{"formula": "Al2 Co1 Ni2(001) surface", "sg": "I4/mmm", "case": "21.5 Å thick film", "xc": "mBEEF", "remark": "doubtful: it includes the strain energy of another functional's geometry", "specific surface energy [J/m²]": 2.23}
{"formula": "Ba1 S3 Te1(001) surface", "sg": "Pnma", "case": "5.5 Å thick film", "xc": "GGA-PBEsol", "specific surface energy [J/m²]": 0.29}
{"formula": "TlNi3O6", "sg": "C2/m", "case": "(100) surface, 9.4 Å film", "xc": "HSE", "remark": "doubtful: it includes the strain energy of another functional's geometry", "specific surface energy [J/m²]": 0.15}
{"formula": "Pt1 Te2 Ti6(10-10) surface", "sg": "P-62m", "case": "6.2 Å thick film", "xc": "HSE", "remark": "doubtful: it includes the strain energy of another functional's geometry", "specific surface energy [J/m²]": 1.37}